{"formula": "bare Ru(0001) surface", "case": "band of the rock of CH3 bonded to three Ru (the lower in wavenumber of 2 such; one mode per cell) at the reacting site after the step SiMe3* → SiMe2* + Me* (earlier: SiMe3(NMe2) dissociates at its bond to NMe2), cell area 1.0 nm²", "xc": "GGA-PBEsol", "remark": "such values missed their lab check in r2SCAN+rVV10; the product may have lower forms", "harmonic frequency [cm⁻¹]": 413}
{"formula": "one In atom on free-standing monolayer 1H-MoS₂ with O substituting both S atoms of one column", "case": "adatom binding site, substrate supercell of 81 atoms", "xc": "HSE06+rVV10 on r2SCAN+rVV10 geometries", "remark": "the spin state depends on the k-mesh", "HOMO energy referenced to vacuum at the atom-bearing face [eV]": -4.32, "energy of the lowest unoccupied state referenced to the atom-side vacuum level [eV]": -3.99}
{"formula": "amorphous indium tin zinc oxide (In:Sn:Zn = 3:1:2 in atomic ratio) with interstitial hydrogen", "case": "average over sites", "xc": "DD-PBE0", "remark": "a learned potential made the glass; not checked against measurements; some of its traps are shallow in r2SCAN, and may ionise in a larger cell", "(-1/+1) charge transition level below the CBM [eV]": -0.62, "Ec − E(+1/-1), both charge states taken after any downhill hop [eV]": -0.63}
{"formula": "reaction Cu(hfac)(cod)(g) + 5/2 H2(g) + 4 O2(g) → Cu(s) + cod(g) + 5 CO2(g) + 6 HF(g)", "case": "cod: 1,5-cyclooctadiene, hfac: hexafluoroacetylacetonate", "xc": "ωB97M-V with measured sublimation enthalpies", "remark": "this method missed its lab check", "ΔH_rxn(298 K) [eV]": -19.89}
{"formula": "O migration along the Σ9 (114)[11̄0] symmetrical tilt grain boundary in fcc Ir", "xc": "GGA-PBEsol", "remark": "the same calculation in r2SCAN missed its lab check", "relative stability of substitutional O (energy above the lowest-energy O state there) [eV]": 0.00, "ΔE(O_i) relative to the most stable O state there [eV]": 0.15}
{"formula": "interfacial Mg at coincident Ru(0001)/TaN(0001) (WC type, N-terminated)", "case": "1.01 nm² of interface per solute atom, surface cell ratio 16:13, relative rotation 13.9°, residual TaN strain 2.2% / 2.2%", "xc": "r²SCAN", "remark": "this method missed its lab check; an idealized interface, with no sites tried inside the TaN; the fracture surfaces are metastable", "Δ(2γ_int) per solute atom in the Rice-Wang model, solute on the TaN fracture surface (negative = embrittling) [eV]": -0.79, "solute-induced change in the work of separation per unit area, with the solute left on the TaN fracture surface [J/m²]": -0.12}
{"formula": "5-layer WS₂ with AbA BcB CaC AbA BcB stacking", "case": "stacking sequence read from the bottom up, capital letters denote anions", "xc": "optB86b-vdW", "remark": "not checked against measurements; this method probably binds layers somewhat too strongly", "interlayer binding energy Eb per interface [meV/Å²]": 25.10}
{"formula": "complex of hydrogen with silicon-site nitrogen close to where HfO₂ meets (001)-oriented Si", "case": "1.8 Å into the silicon from its upper (001) interface with HfO₂ (interface 1)", "xc": "r²SCAN", "remark": "one site in one model; a metastable level in HSE06; the passivant doesn't stay bonded at the defect; includes a wider rearrangement of the stack; its depth differs with its charge; the same calculation in HSE06 missed its lab check", "Et − Ev (-1/-2), Si [eV]": 0.13}